Calculated properties

Q: What does GGA-PBEsol give for the band of the O-H stretch of OH bonded to Hf (one mode per cell) at the reacting site before the step O-H* + O-MoO2Cl* → (O)2MoO2* + HCl (earlier: MoO2Cl2 binds at O-H and loses Cl as HCl) on hydroxylated monoclinic HfO2(-111), with 2.3 terminal OH and 2.3 bridging OH per nm² (1.3 nm² cell) (remark: other bonds also changed, which the equation doesn't show)?
A: The mean length of the stretching bonds is 0.972 Å.